First-principles data

TiNb2Cu (P4mm) by GGA-PBEsol → volume per atom 16 Å³/atom
Al3GaO4 (C2), +2% biaxial strain in the (001) plane, other dimensions held by HSE → calculated minimum direct band gap 3.811 eV, 50th-percentile optical transition energy 8.180 eV, strain energy 9.544 meV/atom, average in-plane normal stress (+ tensile, − compressive) 5.961 GPa
orthorhombic CdZnTe2 (Pna21), under uniaxial strain of -1.2% in the [001] direction by bond-order (force field) → volume per atom 30 Å³/atom
tetragonal MoIrCo6 (P4/mmm) by GGA-PBEsol → electronic density of states near the Fermi level (within about 0.2 eV) 1.359 states/eV per atom, spin polarization P close to the Fermi level 5.76 %, max. atomic spin moment ms 1.069 Bohr magnetons, orbital moment m_orb of the most strongly magnetic element 0.043 Bohr magnetons
tetragonal TaCoGe2 (P4/nmm), same cell size and shape as HfCoGe2 by GGA-PBEsol → electronic density of states near the Fermi level (within about 0.2 eV) 0.582 states/eV per atom, Voigt–Reuss–Hill shear modulus 81.71 GPa, Hill Young's modulus EH 203.6 GPa, second-order elastic constant C11 222.6 GPa, second-order elastic constant C12 90.64 GPa, second-order elastic constant C13 91.08 GPa
triclinic C8H8O2Te2 (P-1), P = 6 GPa by HSE06+D3(BJ) → electronic density of states near the Fermi level (within about 0.4 eV) 0.065 states/eV per atom
monoclinic HfVPtS6 (Cm) by BEEF-vdW → magnetic moment 0.1 μB per atom
monoclinic Au2ZnSiS3Se (Cm) by r2SCANh → E_onset (α = 10 μm⁻¹) 3.047 eV, spectral reflectance at 589 nm 23.53 %, optical constant n at 589 nm 2.884, extinction coefficient k at 589 nm 0.002, optical constant n at 193 nm 2.155, extinction coefficient k at 193 nm 1.645
trigonal YScGa2O6 (P-3) by vdW-DF2 (remark: doubtful: it includes the strain energy of another functional's geometry) → ΔEf -2.9 eV atom⁻¹
rhombohedral Fe2AsI (R3m), P = 3 GPa by DFT-LDA → electronic density of states near the Fermi level (within about 0.2 eV) 1.044 states/eV per atom, mean Fermi speed 1.493 10⁵ m/s, spin polarization P close to the Fermi level 33.04 %, max. atomic spin moment ms 1.922 Bohr magnetons
SrCaPd2O6 (Amm2), -2.4% uniaxial strain along [010] by HSE → calculated minimum direct band gap 2.176 eV
ZrSnPt2S8 (C2/m) by r²SCAN → me* 0.39 m₀